Computed values

Mo(110) (clean surface), reaction BuCHCH2 → C6H11* + H* (by C-H scission; BuCHCH2 = 1-hexene), supercell area 1.12 nm², p_gas = 10 Pa by transition-state theory on rev-vdW-DF2//r2SCAN+rVV10 (remark: this method missed its lab check on sticking probabilities) -> Arrhenius activation energy of the reaction from the adsorbed state (250 °C) 0.34 eV, log10 of the rate constant of the reaction from the adsorbed state in s⁻¹ (250 °C) 9.8, log10 of the reverse rate constant in s⁻¹ (250 °C) 3.8, log10 of the reaction probability per collision (250 °C) 0.0
diffusion of a vacancy on the Al sublattice along the Σ3 [11̄0] symmetric tilt GB with a (112) boundary plane in CsCl-type IrAl by r2SCAN meta-GGA (remark: not checked against measurements) -> migration barrier (along [1-10]) 2.05 eV, migration barrier (along [11-1]) 2.71 eV, migration barrier in the easiest direction minus the bulk's -0.46 eV, migration barrier in the easiest direction minus the bulk's, plus the segregation energy -0.09 eV
amorphous Si₃N₄ surface with 4.3 NH₂ nm⁻² and 4.3 NH nm⁻², reaction [C2H3O2]* + Ru(EtCp)(NC4H4) → EtCp* + [C2H3O2]Ru(NC4H4) (Ru(EtCp)(NC4H4) = (ethylcyclopentadienyl)(pyrrolyl)ruthenium) at a full inhibitor layer of acetic acid (bound by AcOH + NH2* → C2H3O2* + NH3; 4.3 per nm²), supercell area 1.16 nm², p_gas = 10 Pa by transition-state theory on ωB97M-V//r2SCAN+rVV10 (remark: not checked against measurements; from a constrained structure, not a true saddle; its edge-sharing tetrahedra may be unusually reactive; one patch of a glass that a learned potential made; the slab has a lower form; with estimated vibrations) -> log10 of the rate constant of the reaction from the adsorbed state in s⁻¹ (250 °C) -41.7
monoclinic O₂Zr (space group P2₁/c, monoclinic), Ge replacing Zr (Ge_Zr), charge +1, spin 1/2, about C1 symmetry, nucleus: Zr with 7 O at 2.03 to 2.22 Å, 2.21 Å from the atom with the most spin by HSE06 hybrid DFT (remark: the isotropic part is numerically unsure by about 3 MHz; the isotropic part lacks core polarization) -> principal ⁹¹Zr hyperfine value (smallest in size) 8.47 MHz, principal ⁹¹Zr hyperfine value (middle in size) 9.66 MHz, principal ⁹¹Zr hyperfine value (largest in size) 10.6 MHz
gas-phase dissociative ionization e⁻ + SnMe(NH2)3 → Sn(NH2)3⁺ + CH3 + 2 e⁻ by ωB97M-V//ωB97X-D3(BJ) (remark: not checked against measurements; a structure keeps a stray imaginary mode) -> thermochemical threshold energy at 0 K 9.37 eV
clean Si(001)-(2×1) surface, band of the rock of CH3 bonded to Si (mixed with the wag of SiH2 bonded to C and Ge; 2 modes per cell) at the reacting site after the step SiH3CH3(g) → SiH2CH3* + H* (at neighbouring atoms of two dimers in one row (bare Ge and bare Ge)), cell covering 2.4 square nanometres by rev-vdW-DF2 (remark: the product may have lower forms) -> harmonic wavenumber (intensity-weighted mean) 830 cm-1
lone sodium adatom on suspended monolayer 1H-WS₂ with one W and three of its coordinating S atoms missing, cut from the upper surface, adsorption site on approach from below by r2SCAN+rVV10 -> Bader charge of Na 0.89 e, Hirshfeld moment of Na 0.01 μB, net spin moment 1 μB, shortest Na-S distance 2.86 Å, shortest Na-W distance 3.35 Å
reaction Ni(dmap)* → Ni* + dmap* on Ni-terminated δ-Ni2Si(100) (axes b < a < c), dmap: 1-dimethylamino-2-propoxide by harmonic transition-state theory on r2SCAN+rVV10//rev-vdW-DF2 (remark: the same calculation in rev-vdW-DF2 missed its lab check on barriers) -> log10 of the forward rate constant in s⁻¹ (200 °C) 0.3, log10 of the forward rate constant in s⁻¹ (300 °C) 2.6, log10 of the forward rate constant in s⁻¹ (400 °C) 4.3, log10 of the backward rate constant in s⁻¹ (300 °C, per site at unit coverages) 1.7
H_i defect in amorphous In-Ga-Zn oxide, cation ratio In:Ga:Zn = 2:2:1, site-averaged by r2SCAN meta-GGA (remark: a learned potential made the glass; not checked against measurements; some of its traps are shallow in r2SCAN, and may ionise in a larger cell) -> energy as a hydroxyl beside two trapped electrons less that as a hydride (charge -1) -0.51 eV
Cu(111) (clean surface), tricarbonyl(trimethylenemethane)ruthenium adsorbed on a full inhibitor layer of ethanethiol (bound by EtSH → C2H5S* + ½ H2; 6.1 per nm²), less one molecule per cell,, supercell area 1.48 nm², p_gas = 10 Pa by transition-state theory on rev-vdW-DF2//r2SCAN+rVV10 (remark: not checked against measurements; with estimated vibrations) -> log10 of the equilibrium fractional coverage by the intact molecule, ignoring reactions (250 °C) -10.3
Ir(PF₃) adspecies on the Si-terminated (011) surface of IrSi (cell axes b < a < c) by r2SCAN+rVV10//rev-vdW-DF2 (remark: the same calculation in rev-vdW-DF2 missed its lab check) -> formation energy (against Ir(s), HF(g), PH3(g) and H2(g)) -2.76 eV
alpha-quartz O₂Si, complex formed by a H interstitial defect and Ge replacing Si (Hᵢ–Ge_Si), charge -1, C1 symmetry, local vibrational mode: the 2nd highest of 2, a bend or wag of H across its bond to O, in a phonon gap by r2SCAN meta-GGA (remark: its lab check passed, but had no case like this; the structure may be metastable in r2SCAN) -> harmonic wavenumber 962 cm-1, harmonic wavenumber (¹⁸O in place of ¹⁶O at an O 0.98 Å from the defect's H) 944 cm-1
HfI₃/HfSi(210) (Si termination, lattice parameters b < c < a) by rev-vdW-DF2 (remark: this method missed its lab check on binding energies) -> harmonic free energy of adsorption at 10 Pa (200 °C) -3.01 eV, harmonic free energy of adsorption at 10 Pa (300 °C) -2.73 eV, harmonic free energy of adsorption at 10 Pa (400 °C) -2.44 eV
orthorhombic Si₂Ti (space group Fddd, orthorhombic), Ge replacing Si (Ge_Si), rich conditions defined by equilibrium with the elemental solids or by vacancy formation energies falling to zero, other intermetallic or compound phases disregarded by optB86b-vdW on r2SCAN geometries (remark: not checked against measurements) -> solution energy (Ti-rich, Ge from bulk Ge) -0.57 eV, solution energy (Si-rich, Ge from bulk Ge) 0.25 eV
a-InGaZnO₄ model prepared by cooling at 3 K/ps, O atom (bonded to 4 In at 2.16 to 2.40 Å), pristine structure from quench run 3 by HSE06 on r2SCAN geometries (remark: such values missed their lab check; a learned potential made the glass) -> quadrupole coupling C_Q of ¹⁷O 1.44 MHz
free-standing fluorite-type CeO₂ (Fm-3m) nanosheet with (111) faces and 4 cation layers, clean surface by one-shot HSE06 on r2SCAN+rVV10 orbitals and geometries (remark: not checked against measurements; one-shot gaps come out too wide in this compound; the k-mesh can miss a band edge) -> electron affinity (from the bulk band edge, mean of both faces) 2.76 eV